Simulation summary

Within r2SCAN+rVV10, the etch step (*N)2SiF2 + H(g) → (*N)SiF2• + *NH (H• breaking the Si-N back bond, from the N side; once the site has reacted with 1 HF; the site also has a dative bond to *NH2) on β-Si3N4(0001) with 6.0 NH2 and 6.0 NH per nm² (1.50 nm² cell) (remark: not checked against measurements; its electronic state is in doubt) is found to have a reaction energy (from the separated reactants to the product) of -0.08 eV.
an isolated neutral Te–Pb atom pair (lowest electronic state found, relative to the separate atoms) was studied in scalar-relativistic CCSD(T) (remark: not checked against measurements; lacks spin-orbit coupling, which matters here), where its interaction energy (1.2 Å apart) equals 155.1 eV, its interaction energy (1.3 Å apart) equals 101.0 eV, its interaction energy (1.4 Å apart) equals 66.23 eV, its interaction energy (1.5 Å apart) equals 43.38 eV, its interaction energy (1.6 Å apart) equals 28.06 eV and its interaction energy (1.8 Å apart) equals 10.43 eV.
Within transition-state theory on RPBE//r2SCAN+rVV10, the etch step (*Si)Ge(OH)3 + HF(g) → *SiH + GeF(OH)3(g) (HF breaking the last Ge-Si back bond) on Si(111):H (1 H per top Si) (1.15 nm² cell) (remark: r2SCAN+rVV10 missed its lab check on barriers) is found to have a log10 of the rate of crossing the barrier in s⁻¹ (from the gas at 1 Torr, per free site, 25 °C) of -26.4, a log10 of the rate of crossing the barrier in s⁻¹ (from the gas at 1 Torr, per free site, 250 °C) of -14.3, a log10 of the rate of crossing the barrier in s⁻¹ (from the gas at 1 Torr, per free site, 600 °C) of -7.8, a log10 of the rate constant of crossing the barrier in s⁻¹ (from the adsorbed state, 25 °C) of -21.4, a log10 of the rate constant of crossing the barrier in s⁻¹ (from the adsorbed state, 250 °C) of -7.1 and a log10 of the rate constant of crossing the barrier in s⁻¹ (from the adsorbed state, 600 °C) of 0.6.
the Mo vacancy on bcc Mo(110) (ideal cut) was studied in r2SCAN (remark: not checked against measurements), where its Vineyard attempt frequency (along [001]) equals 130 THz and its magnitude of the saddle's imaginary frequency (along [001]) equals 2.2 THz.
Within r2SCAN+rVV10, a C atom (bonded to O and N) of gaseous isocyanic acid (HNCO) (isolated molecule) is found to have a bond length C-O of 1.16 Å and a bond length C-N of 1.21 Å.
the transition state of the gas-phase reaction HfI4 + Si(CH3)(OSiH3)3 → Hf(CH3)I3 + SiI(OSiH3)3 (singlet path; second reactant: a molecular model of a methyl; surface modeled: a low-k organosilicate) was studied in ωB97X-D3(BJ) (remark: another of the model's groups binds in the highest saddle, which may lie too low), where its Si-I distance (forming bond) equals 2.47 Å and its Si-I Mayer bond order (forming bond) equals 0.91.
hydrogen transfer from CH2NC* to the Sc/Si-terminated ScSi(010) surface (c < a < b axis convention) to give CHNC* and H* was studied in RPBE//rev-vdW-DF2 (remark: not checked against measurements; the program warned about an electronic state), where its reaction energy (each species adsorbed separately) equals 0.24 eV.
An F atom (bonded to Al; one of 3 alike) of intact adsorbed AlF3 on hydroxylated α-Al2O3(0001) surface with 15.3 bridging OH groups per nm² (coverage 0.73 per nm²) was studied in r2SCAN+rVV10, where its bond length F-Al equals 1.67 Å and its height above the adsorbate-free surface's top heavy atom equals 2.4 Å.